HfO2 (monoclinic, P21/c), epitaxially strained to the (101) plane of the polar phase at -1% biaxial strain, in its own lowest-energy orientation by r2SCAN (remark: not checked against measurements; the monoclinic phase is strongly distorted) -> average high-frequency dielectric constant ε∞ 4.51
gas-phase ion-pair formation e⁻ + C4F10 → n-C3F7⁻ + CF3⁺ + e⁻, parent molecule: decafluorobutane by ωB97M-V//ωB97X-D3(BJ) (remark: not checked against measurements) -> 0 K thermochemical threshold energy 10.80 eV
Ir(acac)3 adsorbed on Al/Ir-terminated IrAl(110), acac: acetylacetonate by optB88-vdW//rev-vdW-DF2 (remark: the same calculation in rev-vdW-DF2 missed its lab check on binding energies) -> Gibbs adsorption energy within the harmonic approximation at 200 °C and 10 Pa 0.26 eV, Gibbs adsorption energy within the harmonic approximation at 300 °C and 10 Pa 0.63 eV, Gibbs adsorption energy within the harmonic approximation at 400 °C and 10 Pa 0.99 eV
the reaction CH2CH* → CH2* + CH* on Si-terminated tetragonal WSi2(112) by optB88-vdW//rev-vdW-DF2 (remark: the same calculation in rev-vdW-DF2 missed its lab check; the surface itself rearranges) -> Ea from the adsorbed reactant 0.87 eV